[r2SCAN] Au3InSn3 (space group R-3), 197Au Mössbauer spectrum: Au quadrupole splitting = 1.23 mm/s, electric field gradient V_zz at Au = 10.8 ×10²¹ V/m², asymmetry parameter η of the Au EFG tensor = 0.65
[r2SCAN] AuGaV6 (space group No. 200), 197Au Mössbauer effect: Au quadrupole splitting = 0.42 mm/s, electric field gradient V_zz at Au = 3.93 ×10²¹ V/m², asymmetry parameter η of the Au EFG tensor = 0.00
[r2SCAN] SrTi2Ir2 (space group I4/mmm), 193Ir Mössbauer spectrum: Ir quadrupole splitting = -5.32 mm/s, electric field gradient V_zz at Ir = -34.5 ×10²¹ V/m², asymmetry parameter η of the Ir EFG tensor = 0.00
[r2SCAN] Ag2AuF8 (space group C2/m), 197Au Mössbauer spectrum: Au quadrupole splitting = 0.28 mm/s, electric field gradient V_zz at Au = 2.36 ×10²¹ V/m², asymmetry parameter η of the Au EFG tensor = 0.87
[r2SCAN] AuPtSn4 (space group No. 123), 197Au Mössbauer effect: Au quadrupole splitting = -0.16 mm/s, electric field gradient V_zz at Au = -1.49 ×10²¹ V/m², asymmetry parameter η of the Au EFG tensor = 0.00
[r2SCAN+rVV10] C12H9AuCl3N3 (space group No. 2), 197Au Mössbauer effect: Au quadrupole splitting = -1.86 mm/s, electric field gradient V_zz at Au = -17.6 ×10²¹ V/m², asymmetry parameter η of the Au EFG tensor = 0.05
[r2SCAN] CaIrSn3 (space group No. 107), 193Ir Mössbauer effect: Ir quadrupole splitting = -0.03 mm/s
[r2SCAN] Ca3Ga4Ir4 (space group No. 217), 193Ir Mössbauer effect: Ir quadrupole splitting = -2.58 mm/s, electric field gradient V_zz at Ir = -16.7 ×10²¹ V/m², asymmetry parameter η of the Ir EFG tensor = 0.00
[r2SCAN] Ir3RhY2 (space group No. 166), 193Ir Mössbauer effect: Ir quadrupole splitting = -3.19 mm/s, electric field gradient V_zz at Ir = -20.6 ×10²¹ V/m², asymmetry parameter η of the Ir EFG tensor = 0.16
[r2SCAN] IrMn5Ti6 (space group No. 71), 193Ir Mössbauer effect: Ir quadrupole splitting = -0.09 mm/s
[r2SCAN] CoIrRh (space group No. 44), 193Ir Mössbauer effect: Ir quadrupole splitting = -0.74 mm/s, electric field gradient V_zz at Ir = -4.34 ×10²¹ V/m², asymmetry parameter η of the Ir EFG tensor = 0.81
[r2SCAN] AuRh2Sc2 (space group No. 127), 197Au Mössbauer effect: Au quadrupole splitting = 3.37 mm/s, electric field gradient V_zz at Au = 31.8 ×10²¹ V/m², asymmetry parameter η of the Au EFG tensor = 0.00
[r2SCAN] AuF6NaRb2 (space group No. 87), 197Au Mössbauer effect: Au quadrupole splitting = -3.96 mm/s, electric field gradient V_zz at Au = -37.3 ×10²¹ V/m², asymmetry parameter η of the Au EFG tensor = 0.00
[r2SCAN] Au2BPd8 (space group No. 44), 197Au Mössbauer effect: Au quadrupole splitting = 0.16 mm/s, electric field gradient V_zz at Au = 1.50 ×10²¹ V/m², asymmetry parameter η of the Au EFG tensor = 0.34
[r2SCAN+rVV10] IrPt2S6 (space group No. 12), 193Ir Mössbauer effect: Ir quadrupole splitting = 2.77 mm/s, electric field gradient V_zz at Ir = 17.3 ×10²¹ V/m², asymmetry parameter η of the Ir EFG tensor = 0.49
[r2SCAN] BIrMgPt (space group No. 38), 193Ir Mössbauer effect: Ir quadrupole splitting = 2.39 mm/s, electric field gradient V_zz at Ir = 14.5 ×10²¹ V/m², asymmetry parameter η of the Ir EFG tensor = 0.66
[r2SCAN] Cr2IrRu5 (space group No. 38), 193Ir Mössbauer effect: Ir quadrupole splitting = -0.32 mm/s, electric field gradient V_zz at Ir = -2.03 ×10²¹ V/m², asymmetry parameter η of the Ir EFG tensor = 0.19
[r2SCAN] Ag2IrSc3 (space group No. 65), 193Ir Mössbauer effect: Ir quadrupole splitting = -0.16 mm/s, electric field gradient V_zz at Ir = -1.03 ×10²¹ V/m², asymmetry parameter η of the Ir EFG tensor = 0.08
[r2SCAN] AlAu6Sr (space group No. 166), 197Au Mössbauer effect: Au quadrupole splitting = -1.42 mm/s, electric field gradient V_zz at Au = -12.9 ×10²¹ V/m², asymmetry parameter η of the Au EFG tensor = 0.44
[r2SCAN+rVV10] AuIr2La6Te3 (space group No. 12), 193Ir Mössbauer effect: Ir quadrupole splitting = -1.07 mm/s, electric field gradient V_zz at Ir = -6.70 ×10²¹ V/m², asymmetry parameter η of the Ir EFG tensor = 0.45
[r2SCAN] Au2Be2Cu3 (space group No. 12), 197Au Mössbauer effect: Au quadrupole splitting = -2.03 mm/s, electric field gradient V_zz at Au = -18.6 ×10²¹ V/m², asymmetry parameter η of the Au EFG tensor = 0.44
[r2SCAN] K2IrF6 (space group P-3m1), 193Ir Mössbauer spectrum: Ir quadrupole splitting = 6.78 mm/s, electric field gradient V_zz at Ir = 44.0 ×10²¹ V/m², asymmetry parameter η of the Ir EFG tensor = 0.00
[r2SCAN] Ca2Ir2Pt (space group Immm), 193Ir Mössbauer spectrum: Ir quadrupole splitting = -2.99 mm/s, electric field gradient V_zz at Ir = -19.3 ×10²¹ V/m², asymmetry parameter η of the Ir EFG tensor = 0.12
[r2SCAN+rVV10] AuCaNSr2 (space group No. 123), 197Au Mössbauer effect: Au quadrupole splitting = 0.80 mm/s, electric field gradient V_zz at Au = 7.59 ×10²¹ V/m², asymmetry parameter η of the Au EFG tensor = 0.00
[r2SCAN] Ir3Y5 (space group No. 193), 193Ir Mössbauer effect: Ir quadrupole splitting = -2.13 mm/s, electric field gradient V_zz at Ir = -12.1 ×10²¹ V/m², asymmetry parameter η of the Ir EFG tensor = 0.96
[r2SCAN] AlAuCuZr (space group No. 186), 197Au Mössbauer effect: Au quadrupole splitting = -0.08 mm/s, electric field gradient V_zz at Au = -0.72 ×10²¹ V/m², asymmetry parameter η of the Au EFG tensor = 0.00
[r2SCAN] AuPdTi6 (space group No. 200), 197Au Mössbauer effect: Au quadrupole splitting = -0.05 mm/s, electric field gradient V_zz at Au = -0.51 ×10²¹ V/m², asymmetry parameter η of the Au EFG tensor = 0.00
[r2SCAN] AgAuS2 (space group No. 14), 197Au Mössbauer effect: Au quadrupole splitting = 2.69 mm/s, electric field gradient V_zz at Au = 25.0 ×10²¹ V/m², asymmetry parameter η of the Au EFG tensor = 0.29
[r2SCAN] Ir2NiGa (space group P4/mmm), 193Ir Mössbauer spectrum: Ir quadrupole splitting = -0.36 mm/s, electric field gradient V_zz at Ir = -2.33 ×10²¹ V/m², asymmetry parameter η of the Ir EFG tensor = 0.24
[r2SCAN] BaRhIrSi2 (space group I-4m2), 193Ir Mössbauer spectrum: Ir quadrupole splitting = 1.75 mm/s, electric field gradient V_zz at Ir = 11.4 ×10²¹ V/m², asymmetry parameter η of the Ir EFG tensor = 0.00
[r2SCAN] CuGa2Ir2ZnZr3 (space group No. 38), 193Ir Mössbauer effect: Ir quadrupole splitting = 6.37 mm/s, electric field gradient V_zz at Ir = 41.2 ×10²¹ V/m², asymmetry parameter η of the Ir EFG tensor = 0.11
[r2SCAN] AlAu6Ba2Mg (space group No. 166), 197Au Mössbauer effect: Au quadrupole splitting = -2.07 mm/s, electric field gradient V_zz at Au = -18.7 ×10²¹ V/m², asymmetry parameter η of the Au EFG tensor = 0.49